Simulation summary

compound	space group	case	functional	remark	result
β-Ga2O3	C2/m	C on O's site next to interstitial H, charge +1, on the O site with 3 Ga at 1.84 to 1.94 Å	DFT-r2SCAN	-	Bader charge on a single Ga atom at 1.4 Å from the defect centre 1.68 e; Bader charge on a single O atom at 1.7 Å from the defect centre -1.33 e; Bader charge on a single O atom at 2.0 Å from the defect centre -1.15 e; Bader charge on a single O atom at 2.2 Å from the defect centre -1.30 e; Bader charge on a single Ga atom at 2.2 Å from the defect centre 1.89 e; Bader charge on a single O atom at 2.3 Å from the defect centre -1.30 e
wurtzite GaN	-	P_Ga center, charge +2, atom: Ga with 4 N at 1.92 to 2.07 Å, 3.2 Å from the defect	DFT-r2SCAN	-	Ga Bader charge q (ground state) 1.62 e; shift in the QTAIM atomic charge of Ga from its value in the defect-free crystal 0.01 e
amorphous InGaZnO4 with 6.9 OH groups/nm²	-	surface Ga atom (bonded to 4 O, and to O of the adsorbate; 2.3 Å below the adsorbate-free surface's top heavy atom) beside intact adsorbed iPrOH, coverage 0.86 per nm²	r²SCAN on r²SCAN+rVV10 geometries	one small patch, and a learned potential made the glass; the surface is metastable, as it has a lower form	ground-state QTAIM charge of Ga 1.94 e; Q_Bader of Ga (final state, incl. core-hole charge) 2.33 e
bare GaAs(110)	-	surface Ga atom (bonded to 3 As, and to O of the adsorbate; 0.5 Å below the adsorbate-free surface's top heavy atom; one of 2 alike) beside the adsorbed product of the step MoO2Cl2 → MoO2Cl* + Cl*, coverage 0.74 per nm²	r²SCAN on r²SCAN+rVV10 geometries	the product may have lower forms	ground-state QTAIM charge of Ga 0.82 e; Q_Bader of Ga (final state, incl. core-hole charge) 0.79 e